First-principles data

At the DFT (r2SCAN) level, CaTcF6 in R-3, no. 148 shows a spacing between the uppermost valence band and the next one of like spin of 0.00 eV.
According to DFT (r2SCAN), Fe2VAl in P4/mmm has an Im ε_inter at ħω = 0.5 eV of 24, an Im ε_inter at ħω = 0.75 eV of 14, an Im ε_inter at ħω = 1 eV of 17, an Im ε_inter at ħω = 1.25 eV of 18, an Im ε_inter at ħω = 1.5 eV of 28 and an Im ε_inter at ħω = 2 eV of 38.
According to r²SCAN+rVV10, Rb2LiAmCl6 in Fm-3m, no. 225 has an electron DOS mass mde of 12 mₑ, a CB effective density of states at 300 K of 9.8e+20 per cm³, a gap to the next-higher conduction band in the same spin channel of 2.50 eV, an effective hole mass of 17 mₑ, a mh* (DOS) of 10 mₑ and an effective density of states at the valence band edge at 300 K of 8.5e+20 per cm³.
At the r²SCAN shifted to the HSE06 gap level, strontium zirconate in P4mm, no. 99 shows a n⊥c (λ = 589 nm) of 2.00 and a real part of the refractive index for E ∥ c at 589 nm of 1.99.
According to r²SCAN+rVV10, Li2Sn5Cl12 in C2/m, no. 12 has an energy above the convex hull of 52 meV per atom, a cohesive energy of 3.27 eV/atom, a theoretical density of 3.40 g cm⁻³ and a formation energy with SOC of -1.349 eV/atom.
According to DFT (r2SCAN), La3NiGa5 in P-62m has a ħω_p of 2.40 eV, an rms band velocity at the Fermi level of 3.10 ×10⁵ m/s, a product of resistivity and mean free path of 28.1 ×10⁻¹⁶ Ω m², a lowest Drude plasma frequency of 2.33 eV, a Drude plasma energy (maximum over directions) of 2.44 eV and a best-axis ρλ of 24.2 ×10⁻¹⁶ Ω m².
According to DFT (r2SCAN), LiSr2Nb3O10 in C2, no. 5 has an electron band mass of 0.49 mₑ.
According to DFT (r2SCAN), α-lithium metaborate has a size of the B NMR quadrupolar coupling CQ of 2.53 MHz and a highest B NQR frequency of 1.32 MHz.
At the DFT (r2SCAN) level, TmMn6Ga2Sn4 in P6/mmm, no. 191 shows a principal EFG component Vzz at the Mn site of -4.31 ×10²¹ V/m², a manganese electric field gradient (EFG) asymmetry parameter of 0.45, a size of the Mn NMR quadrupolar coupling CQ of 34.4 MHz, a highest Mn NQR frequency of 9.95 MHz, a principal EFG component Vzz at the Ga site of -8.53 ×10²¹ V/m² and a gallium electric field gradient (EFG) asymmetry parameter of 0.39.
At the DFT (r2SCAN) level, iridium-193 Mössbauer spectra of ScMg2Ir2 in Cmmm, no. 65 shows a δ(Ir) relative to metallic Ir of 0.48 mm/s.
According to DFT (r2SCAN), Rh5Cu2GaB2 in P4/mbm, no. 127 has a reflectivity at 450 nm of 50 %, a reflectivity at 550 nm of 51 %, a reflectivity at 633 nm of 51 % and a reflectivity at 650 nm of 52 %.
According to DFT (r2SCAN), CaMnCoC2 in I-4m2, no. 119 has an unscreened plasma energy of the conduction electrons of 2.61 eV, a smallest principal value of unscreened ħω_p of 1.90 eV, a lowest-energy plasmon of 12.27 eV, a solar absorptance of an opaque sample of 55 %, a VLT (10 nm film) of 36 % and a width of the energy range where the principal components of Re ε differ in sign of 0.00 eV.
According to DFT (r2SCAN), La2PdPt4Sn3 in P-4m2, no. 115 has a wavelength of the dip in R(λ) of 400 nm and a minimum reflectance of the dip of 35 %.
At the DFT (r2SCAN) level, YNi6Pt6 in Immm, no. 71 shows a magnetic moment per atom of 0.5 μ_B/atom.
At the DFT (r2SCAN) level, GaSn in Cmcm, no. 63 shows a volume-specific absorption cross-section σ_abs/V of a small sphere in H₂O (400–700 nm) of 4.5 μm²/μm³ and a volume-specific absorption cross-section σ_abs/V of a small sphere in H₂O (700–1350 nm) of 1.3 μm²/μm³.
According to r²SCAN + spin-orbit coupling, Sr2SnS3 in C2/c, no. 15 has an energy separation of the spin-split valence bands of 0.00 meV, a linear-in-k valence-band spin-splitting parameter of 0.00 eV Å, a spin-orbit-induced spin splitting in the conduction band of 0.00 meV and a spin-splitting parameter α of the conduction band of 0.00 eV Å.
According to DFT (r2SCAN), ScHf3Zn8 in P3m1, no. 156 has a Sc-projected spin moment magnitude from a calculation with spin-orbit coupling of 0.49 Bohr magnetons, a Hf-projected spin moment magnitude from a calculation with spin-orbit coupling of 0.57 Bohr magnetons and a total ms (with SOC) of 3.73 μB per formula unit.
At the r²SCAN+rVV10 level, Cr3VTe8 in P-1, no. 2 shows a Bader volume averaged over Cr sites of 11.8 Å3, a Bader volume averaged over V sites of 11.3 Å3 and a Bader volume averaged over Te sites of 34.1 Å3.
According to DFT (r2SCAN), CaLaRu2Si4 in Pm, no. 6 has a perceptual lightness L* of 71, a CIE a* of 0.00, a CIELAB b* of 0.00 and a chroma in the CIE L*a*b* colour space of 0.00.
At the r²SCAN+rVV10 level, BaSrMgRh in R3m, no. 160 shows a magnetic moment per atom of 0.1 μ_B/atom.
According to DFT (r2SCAN), Y6CSe5 in C2/m, no. 12 has a perceptual lightness L* of 47, a CIE a* of 19, a CIELAB b* of -8 and a chroma in the CIE L*a*b* colour space of 20.
According to r²SCAN+rVV10, RbCuMnTe2 in I-4m2, no. 119 has an E_form of -0.7 eV/atom.
According to r²SCAN+rVV10 shifted to the HSE06 gap, Li2AgVS4 in P-42m, no. 111 has a calculated energy difference ΔE (absorption onset minus band gap) of 0.46 eV, a direct optical absorption onset E_onset at 10 μm⁻¹ of 2.87 eV, a direct optical absorption coefficient α at λ = 589 nm of 0.00 per μm and an ideal solar cell efficiency for a 0.5 μm thick absorber with direct absorption only of 6.2 %.
According to DFT (r2SCAN), MoNi9Sn2 in P4/mmm, no. 123 has a Mo-4d N(EF) per eV per Mo atom of 1.97, a Ni-3d N(EF) per eV per Ni atom of 0.70, a Sn-5s N(EF) per eV per Sn atom of 0.017 and a Sn-5p N(EF) per eV per Sn atom of 0.42.
According to r²SCAN+rVV10, Sr2InAlSe5 in Cmc2_1, no. 36 has a m*h,∥c of 1.0 mₑ, an effective hole mass parallel to a of 2.1 mₑ and an effective hole mass parallel to b of 4.2 mₑ.
At the r²SCAN+rVV10 level, Cs2LiCaCl5 in Cmc2_1, no. 36 shows a valence-band separation Ev1 − Ev2 of 0.00 eV.
According to DFT (r2SCAN), Sr2CuO2F2 in I4/mmm has an effective hole mass parallel to the ab plane of 0.33 mₑ.
According to DFT (r2SCAN), AcAlIrO6 in P312, no. 149 has an energy above the convex hull of 1 meV per atom, a cohesive energy of 5.80 eV/atom, a theoretical density of 7.47 g cm⁻³ and a formation energy with SOC of -2.336 eV/atom.
At the r²SCAN+rVV10 level, Sn2Bi2Po5 in P-3m1, no. 164 shows a perceptual lightness L* of 92, a CIE a* of -1, a CIELAB b* of -1 and a chroma in the CIE L*a*b* colour space of 2.
At the DFT (r2SCAN) level, the 119Sn Mössbauer spectrum of SnP4O12 in C2/c shows a Sn isomer shift δ (vs. CaSnO3 or SnO2) of -0.35 mm/s, a Sn Mössbauer ΔEQ of 0.51 mm/s, a principal EFG component Vzz at the Sn site of -5.79 ×10²¹ V/m² and a tin electric field gradient (EFG) asymmetry parameter of 0.58.
At the DFT (r2SCAN) level, YPt6Al in P4/mmm, no. 123 shows a reflectivity at 450 nm of 62 %, a reflectivity at 550 nm of 56 %, a reflectivity at 633 nm of 54 % and a reflectivity at 650 nm of 54 %.
At the DFT (r2SCAN) level, BaTaTeO6 in P-31c, no. 163 shows a reflectivity at 450 nm of 21 %, a reflectivity at 550 nm of 18 %, a reflectivity at 633 nm of 13 % and a reflectivity at 650 nm of 13 %.